{"formula": "gaseous MoSCl2⁻", "case": "quartet, anion of: dichlorosulfidomolybdenum", "xc": "ωB97X-D3(BJ)", "Mo-S distance [Å]": 2.149, "Mo-Cl distance (center to ligand) [Å]": 2.340, "Cl-Mo-Cl angle [degrees]": 126, "Cl-Mo-S angle [degrees]": 117}
{"formula": "gaseous MoOCl", "case": "name: chlorooxomolybdenum", "xc": "ωB97M-V//ωB97X-D3(BJ)", "remark": "not checked against measurements", "vertical ionization energy [eV]": 8.44, "adiabatic ionization energy [eV]": 8.26, "vertical electron affinity [eV]": 1.47}
{"formula": "zincblende InAs", "case": "substitutional Zr on the In site (ZrIn), in the q = +1 charge state", "xc": "DFT-r2SCAN", "remark": "the host's gap nearly or wholly closes in this functional", "on-site force constant of Zr (in any direction) [eV/Å²]": 11.8}
{"formula": "Cu", "sg": "Fm-3m, #225", "case": "(11 -1 1) surface, miscut from (100), without reconstruction", "xc": "RPBE on rescaled PBEsol geometries", "remark": "not checked against measurements", "surface energy [J/m2]": 1.27}
{"formula": "manganese substituted on the Cu sublattice at the symmetric (112)[1-10] tilt grain boundary in θ-CuAl2", "case": "boundary loaded with 1.21 solute atoms per nm²", "xc": "DFT-PBEsol", "remark": "not checked against measurements; may include another fault beside the boundary; a lower structure may exist", "segregation energy from the same sort of site in bulk CuAl2 (negative if bound) (most stable site) [eV]": -0.62}
{"formula": "ZrO2 in the tetragonal P42/nmc structure with Be replacing 6.25% of the cations, charge-balanced by vacancies on 3.12% of the O sites", "case": "stress-free, Zr30Be2O62 SQS supercell, one configuration", "xc": "DFT (LDA)", "remark": "the same calculation in r2SCAN+rVV10 missed its lab check", "energy relative to the polar Pca21 phase [meV per formula unit]": -57.7}
{"formula": "C", "sg": "Fd-3m, #227", "case": "substitutional Y dopant (YC)", "xc": "DFT-HSE06", "remark": "not checked against measurements", "lowest stable charge [e]": -1}
{"formula": "amorphous Al2O3 surface with an OH density of 7.2 nm⁻²", "case": "reaction O-H* + Hf(NMe2)4 → O-Hf(NMe2)3* + HNMe2 (Hf(NMe2)4 = tetrakis(dimethylamido)hafnium) at a full inhibitor layer of aniline (bound by aniline + OH* → C6H6N* + H2O; 4.5 per nm²), simulation cell cross-section 1.11 nm²", "xc": "ωB97M-V//r2SCAN+rVV10", "remark": "not checked against measurements; from a constrained structure, not a true saddle; one patch of a glass that a learned potential made; the slab has a lower form", "transition-state energy (relative to the separated reactants) [eV]": 8.98, "activation barrier (from the adsorbed state) [eV]": 9.80}
{"formula": "system of two uncharged Te atoms in free space", "case": "lowest-energy state found, with respect to the isolated atoms", "xc": "scalar-relativistic CCSD(T)", "remark": "not checked against measurements", "interaction energy (0.9 Å apart) [eV]": 500.0, "interaction energy (1 Å apart) [eV]": 318.6, "interaction energy (1.1 Å apart) [eV]": 206.4, "interaction energy (1.2 Å apart) [eV]": 136.6, "interaction energy (1.3 Å apart) [eV]": 91.98, "interaction energy (1.4 Å apart) [eV]": 62.44}
{"formula": "amorphous InGaZnO4 of low density (5.24 g/cm³)", "case": "In atom (bonded to 5 O at 2.06 to 2.20 Å), defect-free, quenched sample 4", "xc": "r2SCAN with semicore states", "remark": "such values missed their lab check, which had only other elements; a learned potential made the glass; the sign means little, as η is near 1", "quadrupole coupling C_Q of ¹¹⁵In [MHz]": 169}
{"formula": "Hf0.5Zr0.5O2 (polar orthorhombic Pca2₁) doped with Yb on 6.25% of the cation sublattice and charge-balanced by vacancies on 1.56% of O sites", "case": "stress-free, Hf15Zr15Yb2O63 SQS supercell, one configuration", "xc": "DFT-r2SCAN", "remark": "not checked against measurements", "Hill bulk modulus [GPa]": 210, "Hill shear modulus [GPa]": 104}
{"formula": "elementary step MoO2I2* + B* → MoO2I* + BI* on Mo(110)", "xc": "optB88-vdW//rev-vdW-DF2", "remark": "this method puts whole depositions too far uphill; a bond is so stretched that an adsorbate may be little more than its pieces", "reaction energy (each species adsorbed separately) [eV]": 0.59}
{"formula": "the gas-phase dissociative electron attachment e⁻ + InMe(SMe) → In(SMe)⁻ + CH3", "xc": "B2GP-PLYP-D3(BJ)//ωB97X-D3(BJ)", "remark": "not checked against measurements", "thermochemical threshold energy at 0 K [eV]": 0.34}
{"formula": "an isolated pair of neutral Ti and Mo atoms", "case": "lowest electronic state found, head-on collision, by centre-of-mass energy", "xc": "scalar-relativistic r2SCAN", "remark": "not checked against measurements; r2SCAN's free Ti atom has a configuration that isn't the lowest in CCSD(T)", "distance of closest approach (at 1 eV) [Å]": 1.579, "distance of closest approach (at 3 eV) [Å]": 1.519, "distance of closest approach (at 10 eV) [Å]": 1.389, "distance of closest approach (at 30 eV) [Å]": 1.224, "distance of closest approach (at 100 eV) [Å]": 1.003}
{"formula": "dissociative electron attachment to gas-phase YOCl yielding YCl⁻ + O", "xc": "B2GP-PLYP-D3(BJ)//ωB97X-D3(BJ)", "remark": "not checked against measurements", "thermochemical threshold energy at 0 K [eV]": 6.11}
{"formula": "the gas-phase dissociative ionization e⁻ + BMe2(OH) → BMe(OH) + CH3⁺ + 2 e⁻", "xc": "r2SCAN-D4//ωB97X-D3(BJ)", "remark": "not checked against measurements", "thermochemical threshold energy at 0 K [eV]": 14.22}
{"formula": "gaseous IrO(OH)⁻", "case": "doublet, anion of: hydroxooxoiridium", "xc": "r2SCAN-D4//ωB97X-D3(BJ)", "electronic energy of the quartet relative to the doublet [eV]": 0.56}
{"formula": "parkerite-type Pd3Bi2Se2", "case": "r2SCAN-optimized geometry, lattice parameters a > b > c", "xc": "LAK + Boltzmann transport with a constant mean free path", "remark": "not checked against measurements", "transverse orbital magnetoresistance Δρ/ρ (averaged over three axes, with field times mean free path at 100 T nm) [%]": 1.5, "transverse orbital magnetoresistance Δρ/ρ (averaged over three axes, with field times mean free path at 1000 T nm) [%]": 45, "longitudinal orbital magnetoresistance Δρ/ρ (averaged over three axes, with field times mean free path at 100 T nm) [%]": 0.78, "longitudinal orbital magnetoresistance Δρ/ρ (averaged over three axes, with field times mean free path at 1000 T nm) [%]": 18}
{"formula": "bare (100) face of TiN", "case": "reaction Ru(dmbd)(CO)3 → Ru(dmbd)(CO)2* + CO* (Ru(dmbd)(CO)3 = tricarbonyl(2,3-dimethylbutadiene)ruthenium) at a full inhibitor layer of acetic acid (bound by AcOH → C2H3O2* + ½ H2; 5.6 per nm²), less one molecule per cell,, simulation cell cross-section 1.78 nm²", "xc": "rev-vdW-DF2//r2SCAN+rVV10", "remark": "not checked against measurements; its electronic state is in doubt", "reaction energy (from the separated reactants to the adsorbed products) [eV]": 0.29}
{"formula": "HfCd", "sg": "P4/nmm, #129", "case": "crystal structure from r2SCAN", "xc": "PBEsol + Boltzmann transport with a constant mean free path", "remark": "the same calculation in r2SCAN missed its lab check; a component's sign depends on the scattering that is assumed", "ordinary weak-field Hall coefficient at 295 K (negative if electron-like) (field along a) [×10⁻¹⁰ m³/C]": 5.05, "ordinary weak-field Hall coefficient at 295 K (negative if electron-like) (field along c) [×10⁻¹⁰ m³/C]": -1.14, "ordinary weak-field Hall coefficient at 295 K (negative if electron-like) (averaged over directions) [×10⁻¹⁰ m³/C]": 2.99}
{"formula": "Ru2Al3", "sg": "I4/mmm", "case": "Al on Ru's site paired with one Ru vacancy", "xc": "RPBE", "remark": "the same calculation in r2SCAN missed its lab check on diffusion in compounds; uses lower magnetic states in which it wasn't relaxed", "migration barrier (in the basal plane) [eV]": 2.24, "activation energy of diffusion, formation plus migration (in the basal plane, stoichiometric crystal at 300 °C) [eV]": 5.58, "migration barrier counted from the lowest metastable state on its path (in the basal plane) [eV]": 1.23, "migration barrier (along c) [eV]": 2.84, "activation energy of diffusion, formation plus migration (along c, stoichiometric crystal at 300 °C) [eV]": 6.18}
{"formula": "aqueous cleavage of the Si-O bond of SiF2-O in the ring SiF2O(SiH2O)3 (a cluster model of SiO2) by acid hydrolysis with H3O⁺", "case": "3 additional explicit H₂O, etchant at 1 mol L⁻¹, associative reaction path", "xc": "PBE0-D3(BJ)/SMD//B3LYP-D4", "remark": "this method missed its lab check; in ωB97M-V/SMD it lies below a neighboring minimum, so is no barrier from that side; probably too high, as the hydronium must stay beside the bond", "Gibbs energy of the fourth transition state relative to the separated reactants (Si-O breaks, 25 °C) [kJ/mol]": 77.9}
{"formula": "gaseous Rh(NH2)(OAc)2", "case": "name: bis(acetato)(amido)rhodium", "xc": "r2SCAN-D4//ωB97X-D3(BJ)", "remark": "not checked against measurements", "vertical ionization energy [eV]": 7.89, "adiabatic ionization energy [eV]": 7.54, "vertical electron affinity [eV]": 0.77, "adiabatic electron affinity (the anion is rearranged) [eV]": 1.90, "anion vertical detachment energy (the anion is rearranged) [eV]": 2.98}
{"formula": "ZrO2 in the tetragonal P42/nmc phase with 6.25% silicon substitution on the cation sublattice", "case": "on a (111) polar-phase template at +1% epitaxial strain, in its own energetically favored orientation, one Zr30Si2O64 quasirandom configuration", "xc": "r2SCAN+rVV10", "remark": "the tetragonal cell is distorted, and is tetragonal only on average", "volume per cation site [Å³]": 33.74, "mean in-plane stress (positive if tensile) [GPa]": 0.9}
{"formula": "interstitial nitrogen just below the silicon-terminated (011) surface of IrSi", "case": "axes b < a < c, 1.3 N atoms/nm², most stable site 2.15 to 4.3 Å deep", "xc": "rev-vdW-DF2", "remark": "this method missed its lab check on pure metals; a whole plane shifted sideways, so it may depend on the slab's size", "absorption energy (N taken from gaseous NH3 minus 3/2 H2, negative if exothermic) [eV]": 2.44, "energy relative to N on the surface [eV]": 0.98}
{"formula": "gas-phase reaction Ru(EtCp)(dmpd) + H2O → Ru(EtCp)(OH) + Hdmpd", "case": "dmpd: 2,4-dimethylpentadienyl", "xc": "ωB97M(2)//PBE0-D3(BJ)", "remark": "not checked against measurements", "reaction enthalpy at 298 K [kJ/mol]": 213.9}
{"formula": "AlH2(CH2CHCH2)(a) → AlH2(a) + CH2CHCH2(a), RhAl(110), Al/Rh termination", "xc": "harmonic transition-state theory on optB88-vdW//rev-vdW-DF2", "remark": "the same calculation in rev-vdW-DF2 missed its lab check on barriers", "log10 of the forward rate constant in s⁻¹ (200 °C)": 7.0, "log10 of the forward rate constant in s⁻¹ (300 °C)": 7.6, "log10 of the forward rate constant in s⁻¹ (400 °C)": 8.1, "log10 of the backward rate constant in s⁻¹ (300 °C, per site at unit coverages)": 8.0, "log10 of the reaction probability per collision from the gas (300 °C)": 0.0}
{"formula": "amorphous SiO2 surface with an OH density of 4.1 nm⁻²", "case": "reaction O-H* + Hf(NMe2)4 → O-Hf(NMe2)3* + HNMe2 (Hf(NMe2)4 = tetrakis(dimethylamido)hafnium) at a full inhibitor layer of butanoic acid (bound by nPrCOOH + OH* → C4H7O2* + H2O; 3.4 per nm²), simulation cell cross-section 1.45 nm²", "xc": "r2SCAN+rVV10", "remark": "an unconfirmed saddle; one patch of a glass that a learned potential made; the slab has a lower form", "reacting H-N distance at the transition state [Å]": 1.62, "reacting Hf-O distance at the transition state [Å]": 3.97, "reacting O-H distance at the transition state [Å]": 1.07, "reacting Hf-N distance at the transition state [Å]": 2.23}
{"formula": "bare (10-10) face of AlN", "case": "F atom (in F4W; bonded to W; F-W 1.87 Å) of reacted WF6 (split into F4W (on Al and N) and 2 × F (on Al)), adsorption density 1.08 nm⁻²", "xc": "HSE06 ΔSCF on r2SCAN+rVV10 geometries", "remark": "its lab check passed, but had no case like this; other products may be lower", "core-level F 1s binding energy (from the vacuum level of the adsorbate-free surface, calibrated to one measured line) [eV]": 688.88}
{"formula": "gas-phase reaction ReCp(CO)2(OH2) → ReCp(CO)2 + H2O", "xc": "a collision-limit estimate on ωB97M-V//PBE0-D3(BJ)", "remark": "not checked against measurements", "log10 of an upper bound on the high-pressure rate constant in s⁻¹ (200 °C)": 6.5, "log10 of an upper bound on the high-pressure rate constant in s⁻¹ (300 °C)": 8.3, "log10 of an upper bound on the high-pressure rate constant in s⁻¹ (400 °C)": 9.6}
{"formula": "reaction Co(NO)(g) + e⁻ → Co⁺(g) + NO⁻(g) + e⁻", "xc": "r2SCAN-D4//ωB97X-D3(BJ)", "remark": "not checked against measurements; a ground state's spin is unsure; lacks the spin-orbit correction", "thermochemical threshold energy at 0 K [eV]": 9.53}
{"formula": "amorphous phase of In-Ga-Zn-O with 1:3:2 cation stoichiometry", "case": "Zn atom (bonded to 4 O at 1.91 to 2.01 Å), melt-quench model no. 1, without defects", "xc": "r2SCAN with semicore states", "remark": "such values missed their lab check; a learned potential made the glass", "quadrupole coupling C_Q of ⁶⁷Zn [MHz]": 23.0}